Calculated properties

WZ-BP layer (thickness d = 9 µm, doping N = 2 × 10¹⁵ cm⁻³) / VASP (mBJ) / breakdown voltage 705 V / peak field E_pk at the breakdown voltage 0.965 MV/cm / field for an electron ionization rate of 10⁴ cm⁻¹ 1.18 MV/cm / drift velocity of electrons at the breakdown electric field 0.991 10⁷ cm/s
16 µm thick 3C-C layer with a doping concentration of 4 × 10¹⁵ cm⁻³ / VASP (PBE) / breakdown voltage 2500 V / drift velocity of electrons at the breakdown electric field 1.67 10⁷ cm/s / minimum hole energy for impact ionisation 6.28 eV